DFT results

r2SCAN predicts that MgZnAl2Sb2Te2 (P21) has an E_f of -0.51 eV/atom.
r²SCAN+U gives CuSeO3 (Pbca) an E_f of -0.88 eV/atom. Measurements on it find a formation enthalpy of -431.5 kJ/mol, or -0.8944 eV/atom (orthorhombic, 298 K).
r²SCAN+rVV10 predicts that TlSe-type InTe has an E_f of -0.37 eV/atom. In experiments on InTe (I4/mcm), the formation enthalpy is -17.2 kcal/mol, or -0.373 eV/atom (298 K).
r2SCAN predicts that NbWC2 (Pmm2) has an E_f of -0.16 eV/atom.
r2SCAN gives LiMg4Cd4 (P-3m1) an E_f of -0.12 eV/atom.
r2SCAN predicts that TlCuCdSiS4 (P31) has an E_f of -0.65 eV/atom.
r²SCAN+rVV10 gives KIn2PTe2 (P-4m2) an E_f of -0.66 eV/atom.
r2SCAN predicts that La2Bi2Ti2O3 (I4/mmm) has an E_f of -2.34 eV/atom.
r2SCAN predicts that Zr4B6Se (P-6m2) has an E_f of -1.10 eV/atom.
r2SCAN gives TaWGe (P-62m) an E_f of -0.16 eV/atom.
r2SCAN predicts that CaWN2 (I-42d) has an E_f of -0.64 eV/atom.
r2SCAN predicts that Sr2AgHg2(AsO4)3 (I41/acd) has an E_f of -1.57 eV/atom.
r2SCAN predicts that ScTi2W2MoC6 (P63/mmc) has an E_f of -0.56 eV/atom.
r2SCAN predicts that Sc2PtAuSiSb (R3m) has an E_f of -1.02 eV/atom.
HSE06+D3 gives Ta2CS2 (P3m1) an E_f of -1.11 eV/atom.
HSE06+D3 gives SnTe3O8 (Ia-3) an E_f of -1.21 eV/atom. As measured, it has a formation enthalpy of -1613.7 kJ/mol, or -1.3937 eV/atom (cubic, 296 K, Knudsen effusion mass spectrometry).